Computed values

According to GFN1-xTB (tight binding), substitutional aluminum on the silicon site (next to 6 Si) in ordered Ge₀.₁₂₅Si₀.₈₇₅ (space group R-3m, rhombohedral) (1 in every 28 substituted) has a density of states within about 0.4 eV of the Fermi level of 0.689 states/eV per atom.

At the rev-vdW-DF2 level, Ga substituting for Ge in TiCoGe (space group Pnma) (1 in 8) shows a density of states within about 0.4 eV of the Fermi level of 0.757 states/eV per atom.

According to r2SCAN+SOC, substitutional antimony on the bismuth site in Pd₅ZnBi (space group P4/mmm, tetragonal) (1 in every 4 substituted) has a density of states within about 0.4 eV of the Fermi level of 0.515 states/eV per atom.

According to PBEsol, VB3 (space group R-3m) has a density of states within about 0.4 eV of the Fermi level of 0.211 states/eV per atom.